Calculated properties

| Formula | Space group | Theory | Density [g/cm³] | Formation energy ΔEcp relative to the most competing phases [meV per atom] | Atomisation energy per atom [eV per atom] | Fermi-level density of states [per eV per atom] |
|---|---|---|---|---|---|---|
| CsHf2Zr2N5 | P6_3/mmc | r²SCAN+rVV10 | 8.83 | 107 | 6.66 | 0.15 |